When an O atom (neighbours Zn at 1.85 Å (which has 3 O), Zn at 1.97 Å (5 O), In at 2.09 Å (5 O); 2.97 Å from the defect) at an O vacancy (charge +2; the missing O was bonded to 2 In, 1 Ga and 1 Zn; nearest metals Zn at 2.5 Å, In at 2.5 Å, Ga at 2.7 Å, In at 2.8 Å and Zn at 3.1 Å) in amorphous-phase InGaZnO$_4$ (1 eV broadening, energy scale calibrated to ZnO's measured peak) is calculated with r2SCAN with a full core hole (remark: not checked against measurements; a learned potential made the glass), the X-ray absorption cross-section σ at O K-edge peak 1 of 3 is 1.05 Mb, the O K-edge absorption cross section at the 2nd of 3 peaks is 0.59 Mb and the σ$_{abs}$ at the 3rd of 3 O K-edge peaks is 0.58 Mb.
We ran r2SCAN with a full core hole on an O atom (neighbours Zn at 2.01 Å (which has 4 O), In at 2.15 Å (5 O), In at 2.16 Å (6 O), Zn at 2.18 Å (5 O)) in amorphous In-Ga-Zn oxide (In:Ga:Zn = 1:1:4) (defect-free, quenched sample 2, 1 eV broadening, energy scale calibrated to ZnO's measured peak) (remark: not checked against measurements; a learned potential made the glass) and found that its X-ray absorption cross-section σ at O K-edge peak 1 of 4 is 0.85 Mb, its O K-edge absorption cross section at the 2nd of 4 peaks is 0.77 Mb, its σ$_{abs}$ at the 3rd of 4 O K-edge peaks is 0.63 Mb and its O K-edge XAS intensity at the top of peak 4 of 4 (as a cross section) is 0.38 Mb.
We ran r2SCAN with a full core hole on an O atom (neighbours Zn at 1.89 Å (which has 4 O), Zn at 2.00 Å (4 O), In at 2.06 Å (6 O), Zn at 2.22 Å (5 O)) in amorphous In-Ga-Zn oxide (In:Ga:Zn = 2:1:2) (defect-free, quenched sample 4, rearranged to a lower form, 1 eV broadening, energy scale calibrated to ZnO's measured peak) (remark: not checked against measurements; a learned potential made the glass) and found that its X-ray absorption cross-section σ at O K-edge peak 1 of 2 is 0.88 Mb and its O K-edge absorption cross section at the 2nd of 2 peaks is 0.61 Mb.
When an O atom (neighbours Ga at 1.87 Å (which has 4 O), Ga at 2.05 Å (5 O), In at 2.10 Å (5 O)) in In-Ga-O in the amorphous phase (In:Ga at. ratio 3:1) (defect-free, quenched sample 2, 1 eV broadening, energy scale calibrated to ZnO's measured peak) is calculated with r2SCAN with a full core hole (remark: not checked against measurements; a learned potential made the glass), the X-ray absorption cross-section σ at O K-edge peak 1 of 3 is 1.08 Mb, the O K-edge absorption cross section at the 2nd of 3 peaks is 0.70 Mb and the σ$_{abs}$ at the 3rd of 3 O K-edge peaks is 0.40 Mb.
When an O atom (neighbours Zn at 1.85 Å (which has 4 O), Ga at 1.85 Å (4 O), Ga at 1.88 Å (4 O)) in In-Ga-Zn oxide (amorphous, 1:3:2 metal atomic ratio) (defect-free, quenched sample 4, 1 eV broadening, energy scale calibrated to ZnO's measured peak) is calculated with LAK with a full core hole on r2SCAN geometries (remark: not checked against measurements; a learned potential made the glass), the X-ray absorption cross-section σ at O K-edge peak 1 of 2 is 1.10 Mb and the O K-edge absorption cross section at the 2nd of 2 peaks is 0.43 Mb.
When an O atom (neighbours Ga at 1.93 Å (which has 4 O), Zn at 1.94 Å (3 O), Zn at 2.00 Å (4 O), Zn at 2.16 Å (4 O); 2.61 Å from the defect) at an O vacancy (charge +2; the missing O was bonded to 2 In and 2 Zn; nearest metals Zn at 2.3 Å, In at 2.5 Å, Zn at 2.6 Å, In at 3.1 Å and In at 3.3 Å) in In-Ga-Zn oxide (amorphous, 4:2:3 metal atomic ratio) (1 eV broadening, energy scale calibrated to ZnO's measured peak) is calculated with LAK with a full core hole on r2SCAN geometries (remark: not checked against measurements; a learned potential made the glass), the X-ray absorption cross-section σ at O K-edge peak 1 of 3 is 1.23 Mb, the O K-edge absorption cross section at the 2nd of 3 peaks is 0.74 Mb and the σ$_{abs}$ at the 3rd of 3 O K-edge peaks is 0.55 Mb.
When an O atom (of a hydroxyl; neighbours In at 2.14 Å (which has 6 O), In at 2.17 Å (6 O), In at 2.20 Å (5 O); H at 1.044 Å; 1.04 Å from the defect) at interstitial H (charge +1; as a hydroxyl; nearest metals In at 2.5 Å, In at 2.6 Å, In at 2.7 Å, In at 2.7 Å and In at 2.7 Å) in amorphous In2O3 (1 eV broadening, energy scale calibrated to ZnO's measured peak) is calculated with LAK with a full core hole on r2SCAN geometries (remark: not checked against measurements; a learned potential made the glass), the X-ray absorption cross-section σ at O K-edge peak 1 of 2 is 0.66 Mb and the O K-edge absorption cross section at the 2nd of 2 peaks is 1.48 Mb.
When an O atom (neighbours Ga at 1.86 Å (which has 4 O), In at 2.05 Å (5 O), In at 2.10 Å (5 O)) in amorphous In-Ga-Zn oxide (In:Ga:Zn = 4:1:1) (defect-free, quenched sample 3, 1 eV broadening, energy scale calibrated to ZnO's measured peak) is calculated with r2SCAN with half a core hole (remark: not checked against measurements; a learned potential made the glass), the X-ray absorption cross-section σ at O K-edge peak 1 of 3 is 1.04 Mb, the O K-edge absorption cross section at the 2nd of 3 peaks is 0.81 Mb and the σ$_{abs}$ at the 3rd of 3 O K-edge peaks is 0.73 Mb.
We ran LAK with a full core hole on r2SCAN geometries on an O atom (neighbours Ga at 1.84 Å (which has 4 O), In at 2.21 Å (6 O), In at 2.36 Å (5 O)) in In-Ga-Zn oxide (amorphous, 5:1:6 metal atomic ratio) (defect-free, quenched sample 3, 1 eV broadening, energy scale calibrated to ZnO's measured peak) (remark: not checked against measurements; a learned potential made the glass) and found that its X-ray absorption cross-section σ at O K-edge peak 1 of 3 is 0.98 Mb, its O K-edge absorption cross section at the 2nd of 3 peaks is 0.73 Mb and its σ$_{abs}$ at the 3rd of 3 O K-edge peaks is 0.59 Mb.
We ran r2SCAN with half a core hole on an O atom (neighbours Zn at 2.07 Å (which has 4 O), In at 2.13 Å (5 O), In at 2.14 Å (5 O), In at 2.14 Å (5 O); 2.26 Å from the defect) at an O vacancy (charge +2; the missing O was bonded to 4 In; nearest metals In at 2.3 Å, In at 2.3 Å, In at 2.3 Å, In at 2.5 Å and In at 3.3 Å) in amorphous In-Zn oxide (In:Zn = 1:1) (1 eV broadening, energy scale calibrated to ZnO's measured peak) (remark: not checked against measurements; a learned potential made the glass; the structure isn't a minimum in HSE06; includes a lasting rearrangement of the glass) and found that its X-ray absorption cross-section σ at O K-edge peak 1 of 2 is 1.18 Mb and its O K-edge absorption cross section at the 2nd of 2 peaks is 0.86 Mb.
We ran r2SCAN with half a core hole on an O atom (neighbours Ga at 2.11 Å (which has 5 O), In at 2.11 Å (6 O), In at 2.22 Å (5 O), In at 2.28 Å (7 O)) in In-Ga-O in the amorphous phase (In:Ga at. ratio 1:1) (defect-free, quenched sample 4, 1 eV broadening, energy scale calibrated to ZnO's measured peak) (remark: not checked against measurements; a learned potential made the glass) and found that its X-ray absorption cross-section σ at O K-edge peak 1 of 2 is 1.25 Mb and its O K-edge absorption cross section at the 2nd of 2 peaks is 1.21 Mb.
When an O atom (neighbours Ga at 1.89 Å (which has 5 O), Zn at 1.98 Å (4 O), In at 2.11 Å (6 O), Zn at 2.48 Å (6 O)) in In-Ga-Zn oxide (amorphous, 1:3:6 metal atomic ratio) (defect-free, quenched sample 4, 1 eV broadening, energy scale calibrated to ZnO's measured peak) is calculated with r2SCAN with half a core hole (remark: not checked against measurements; a learned potential made the glass), the X-ray absorption cross-section σ at O K-edge peak 1 of 3 is 1.10 Mb, the O K-edge absorption cross section at the 2nd of 3 peaks is 1.16 Mb and the σ$_{abs}$ at the 3rd of 3 O K-edge peaks is 0.74 Mb.